formula, space group, system, method, remark, result
amorphous GaZnO_x (Ga/Zn = 1/2), -, "O atom (bonded to 1 Ga and 3 Zn; 2.64 Å from the defect) at an O vacancy holding one H (charge -1; as H on metal; the missing O was bonded to 1 Ga and 3 Zn; nearest metals Zn at 1.3 Å, Ga at 1.7 Å, Zn at 2.0 Å, Zn at 2.1 Å and Zn at 3.2 Å)", r2SCAN, "such values missed their lab check; a learned potential made the glass; it may ionize in a larger cell; metals trap two of the electrons, and in HSE06 such forms are almost never as stable as charge +1", ¹⁷O C_Q 2.57 MHz; asymmetry ηQ of the quadrupole coupling tensor 0.65
monoclinic hafnia, "P2_1/c, #14", "Cu at an interstitial site (Cu_i), in the q = +1 charge state", r2SCAN, -, Cu–O distance (4th nearest O atom) 2.44 Å; spring constant along the line from copper to the 4th closest oxygen atom 0.4 eV/Å²; Cu–O distance (5th nearest O atom) 2.52 Å; spring constant along the line from copper to the 5th closest oxygen atom -0.1 eV/Å²; Cu–O distance (6th nearest O atom) 2.52 Å; spring constant along the line from copper to the 6th closest oxygen atom -0.3 eV/Å²
amorphous In-Zn oxide (In:Zn = 1:5), -, "Zn atom (bonded to 4 O; 3.83 Å from the defect) at interstitial H (charge -1; as a hydroxyl; nearest metals Zn at 2.3 Å, Zn at 2.3 Å, Zn at 2.6 Å, In at 2.6 Å and In at 2.6 Å)", LAK on r2SCAN geometries, "such values missed their lab check; a learned potential made the glass; metals trap two of the electrons, and in HSE06 such forms are almost never as stable as charge +1", ⁶⁷Zn quadrupole coupling constant (C_Q) -14.6 MHz
calcium fluoride, "Fm-3m, #225", "Be at an interstitial site (Be_i), ground-state configuration along the migration path", HSE06, a rival form or path lies close; not checked against measurements, "relaxation volume for q = +2, EF at the VBM 23.6 Å3; relaxation volume for q = +2, EF at the CBM 48.0 Å3"
ordered Hf0.5Zr0.5O2, "Pc, #7", "pair made of a N-on-O substitution and a Ta-on-Hf substitution (NO–TaHf), ordered phase of the alloy, minimum-energy defect configuration at each q", HSE06, not checked against measurements, "relaxation volume for q = -2, EF at the VBM 5.0 Å3; relaxation volume for q = -2, EF at the CBM 1.5 Å3; change in formation energy per unit tensile biaxial strain in the (001) plane for charge state -2 with the Fermi level at the valence band maximum -64 meV/%; strain derivative of the defect formation energy under uniaxial tension along [100], charge state -2, Fermi level at the VBM 19 meV/%"
the reaction MoCl4* + SiI3* → MoCl3* + SiClI3* on Si-terminated hexagonal MoSi2(10-11), -, -, rev-vdW-DF2, "this method missed its lab check; the surface itself rearranges; an adsorbate has partly split; a lower path, on which other bonds change too, may exist", activation barrier with respect to the separately adsorbed reactants 1.63 eV
"amorphous mixed oxide of indium, gallium and zinc in the atomic proportions 3:1:2", -, "In atom (bonded to 5 O; 3.77 Å from the defect) at interstitial H (charge +1; as a hydroxyl; nearest metals Zn at 2.5 Å, In at 2.5 Å, In at 2.8 Å, In at 2.9 Å and Ga at 2.9 Å)", LAK on r2SCAN geometries, "such values missed their lab check, which had only other elements; a learned potential made the glass", C_Q (e²qQ/h) of ¹¹⁵In 129 MHz
"MgZnO2(Pmc21):Si_Mg 6.25%, 1.3×10²¹ cm⁻³", -, "ordered alloy, neutral dopants in a periodic supercell, undoped r2SCAN lattice parameters, without SOC", HSE06 on r2SCAN geometries, not checked against measurements, rigid-band EF − E_CBM of the pure host at equal electron concentration 1.589 eV; rigid-band density of states at the Fermi level of the undoped host at the same electron concentration 3.3e+21 per eV per cm³